{"compound": "MgCd6Se6Te", "space_group": "R3m", "system": "neutral Mg-on-Cd antisite (site 5 of 6), 42-atom cell, from the pure elements", "method": "LDA", "remark": "doubtful: it includes the strain energy of another functional's geometry", "formation energy [eV]": -1.3}
{"compound": "In7Mg2", "space_group": "No. 162", "method": "WC", "remark": "doubtful: the k-mesh, or the interpolation on it, may be too coarse", "density of states within about 0.2 eV of the Fermi level [states/eV per atom]": 0.288}
{"compound": "PtTeY2 (11-20) surface", "space_group": "No. 166", "system": "8.2 Å slab", "method": "r²SCAN+D3(BJ)", "surface energy [J/m2]": 1.2}
{"compound": "AlMoV2", "space_group": "No. 131", "method": "HSE06", "density of states within about 0.4 eV of the Fermi level [states/eV per atom]": 0.714, "elastic constant C11 [GPa]": 343.7, "elastic constant C12 [GPa]": 134.2, "elastic constant C13 [GPa]": 113.9, "elastic constant C33 [GPa]": 314.9, "elastic constant C44 [GPa]": 65.88}